Calculated properties

| Crystal | Space group | System | Method | Result |
|---|---|---|---|---|
| TaPd2Ni | P4/mmm | -3.6% biaxial strain in the (001) plane | DFT (r2SCAN) | net magnetization 0.19 μB per atom |
| Mg₅SrP₄ | P3̄m1, trigonal | - | DD-PBE0 | computed band gap E_g 1.93 eV |
| GaInSSe | R3m, rhombohedral | -2% biaxial strain in the (0001) plane | rev-vdW-DF2 | volume per atom 24.8 Å³/atom |
| ZnBaPH | P3m1, trigonal | - | hybrid DFT (HSE06) | computed E_g^dir 2.469 eV; hole conductivity effective mass (directional harmonic mean) 1.406 mₑ |